[r2SCAN] Ni2MnSe4 (C2/m): ρλ along the worst axis = 37.9 ×10⁻¹⁶ Ω m²
[r2SCAN] MgPd3P (P2_1/c): ρλ along the worst axis = 33.3 ×10⁻¹⁶ Ω m²
[r2SCAN] NiIrCu2 (C2/m): ρλ along the worst axis = 18.7 ×10⁻¹⁶ Ω m²
[r2SCAN] SrWMnP2 (I-4m2): ρλ along the worst axis = 34.0 ×10⁻¹⁶ Ω m², current spin polarisation P = -38 %
[r2SCAN] V4C2SbAs (P-6m2): ρλ along the worst axis = 40.8 ×10⁻¹⁶ Ω m²
[r2SCAN] Hf2IrAu (P4/mmm): ρλ along the worst axis = 29.8 ×10⁻¹⁶ Ω m²
[r2SCAN] Y2InAl (Amm2): ρλ along the worst axis = 30.8 ×10⁻¹⁶ Ω m², current spin polarisation P = 38 %
[r2SCAN+rVV10] IrBi4 (R-3m): ρλ along the worst axis = 94.6 ×10⁻¹⁶ Ω m²
[r2SCAN] Fe2PdPt4Cu (P4mm): ρλ along the worst axis = 19.8 ×10⁻¹⁶ Ω m², current spin polarisation P = 20 %
[r2SCAN] Cu2BS3 (Cmc2_1): ρλ along the worst axis = 26.2 ×10⁻¹⁶ Ω m²
[r2SCAN] ScMgPt4Ga2 (P4/mmm): ρλ along the worst axis = 77.3 ×10⁻¹⁶ Ω m²
[r2SCAN] Pd7ZnSb2Te2 (I4/mmm): ρλ along the worst axis = 46.1 ×10⁻¹⁶ Ω m²
[r2SCAN] Zr6B2CS3 (C2/m): ρλ along the worst axis = 44.6 ×10⁻¹⁶ Ω m²
[r2SCAN] Y2MnGe2 (C2/m): ρλ along the worst axis = 209 ×10⁻¹⁶ Ω m²
[r2SCAN] NiPt6Al2 (Fmmm): ρλ along the worst axis = 25.6 ×10⁻¹⁶ Ω m²
[r2SCAN+rVV10] 1T-TiSeS (P3m1): ρλ along the worst axis = 520 ×10⁻¹⁶ Ω m²
[r2SCAN+rVV10] Y8P3Te3Se (R-3m): ρλ along the worst axis = 72.7 ×10⁻¹⁶ Ω m²
[r2SCAN] Ca2Rh3Si (R-3m): ρλ along the worst axis = 18.4 ×10⁻¹⁶ Ω m²
[r2SCAN] La3Pd3Cu2 (Cmcm): ρλ along the worst axis = 44.8 ×10⁻¹⁶ Ω m²
[r2SCAN+rVV10] Ge2SbTe4 (C2/m): ρλ along the worst axis = 36.2 ×10⁻¹⁶ Ω m²
[r2SCAN] YAu2Zn (R-3m): ρλ along the worst axis = 13.3 ×10⁻¹⁶ Ω m²
[r2SCAN] Mg3Pd2Al9 (Immm): ρλ along the worst axis = 18.8 ×10⁻¹⁶ Ω m²
[r2SCAN] LaPd2As2 (I4/mmm): ρλ along the worst axis = 21.8 ×10⁻¹⁶ Ω m²
[r2SCAN] La4Ag3Au (Pmm2): ρλ along the worst axis = 21.9 ×10⁻¹⁶ Ω m²
[r2SCAN] ZrWIr6 (P-6m2): ρλ along the worst axis = 14.7 ×10⁻¹⁶ Ω m²
[r2SCAN] IrPtZnGa (Pmmm): ρλ along the worst axis = 22.5 ×10⁻¹⁶ Ω m²
[r2SCAN] Hf2MoRu5B2 (P4/mbm): ρλ along the worst axis = 48.0 ×10⁻¹⁶ Ω m²
[r2SCAN] Sc5P4Se (I4/m): ρλ along the worst axis = 29.1 ×10⁻¹⁶ Ω m²
[r2SCAN] Mg3RuGa2 (Immm): ρλ along the worst axis = 21.0 ×10⁻¹⁶ Ω m²
[r2SCAN] CaLaCu2O5 (P4/mmm): ρλ along the worst axis = 275 ×10⁻¹⁶ Ω m²
[r2SCAN] ScPt2Zn4 (P4_2/mnm): ρλ along the worst axis = 16.8 ×10⁻¹⁶ Ω m²
[r2SCAN] ZrRuGa2 (P2_1/m): ρλ along the worst axis = 30.9 ×10⁻¹⁶ Ω m²